First-principles data

r2SCAN shifted to the HSE06 gap predicts that rhombohedral BaF₆Se in R3̄m has a long-wavelength limit of the optical refractive index n∞ of 1.71, an electronic part of the relative permittivity (εel) of 2.94, a real part of the complex refractive index at 589 nm of 1.74, a zero-frequency electronic birefringence Δn(0) of 0.034, an optical anisotropy Δn (589 nm) of 0.031 and an Abbe coefficient of 32.